{"compound": "Ag2PbO2", "space_group": "C2/c", "method": "r2SCAN+rVV10", "modulus of rigidity [GPa]": 17, "Young's modulus [GPa]": 47}
{"compound": "V3BC", "space_group": "Cmcm", "method": "r2SCAN", "modulus of rigidity [GPa]": 168, "Young's modulus [GPa]": 418}
{"compound": "ScHf4Ga4Sb", "space_group": "Pmmn", "method": "r2SCAN", "modulus of rigidity [GPa]": 67, "Young's modulus [GPa]": 166}
{"compound": "pyrite-type ZnSe2", "method": "r2SCAN", "modulus of rigidity [GPa]": 30, "Young's modulus [GPa]": 79}
{"compound": "RhPdBi4", "space_group": "I422", "method": "r2SCAN", "modulus of rigidity [GPa]": 15, "Young's modulus [GPa]": 44}
{"compound": "Ar2NaIF6", "space_group": "Fm-3m", "method": "r2SCAN", "modulus of rigidity [GPa]": 7.5, "Young's modulus [GPa]": 20}
{"compound": "GdIr4Be", "space_group": "Cmmm", "method": "r2SCAN", "modulus of rigidity [GPa]": 95, "Young's modulus [GPa]": 250}
{"compound": "Rb23Pb8Sc15O30", "space_group": "P-1", "method": "r2SCAN+rVV10", "modulus of rigidity [GPa]": 13, "Young's modulus [GPa]": 33}
{"compound": "Tl2S", "space_group": "P31m", "method": "r2SCAN+rVV10", "modulus of rigidity [GPa]": 11, "Young's modulus [GPa]": 28}
{"compound": "ScNiBe2", "space_group": "R-3m", "method": "PBE", "modulus of rigidity [GPa]": 58, "Young's modulus [GPa]": 149}
{"compound": "Mo5As4", "space_group": "I4/m", "method": "PBE", "modulus of rigidity [GPa]": 84, "Young's modulus [GPa]": 212}
{"compound": "Rb3MnF7", "space_group": "P4/mbm", "method": "r2SCAN+U", "modulus of rigidity [GPa]": 14, "Young's modulus [GPa]": 36}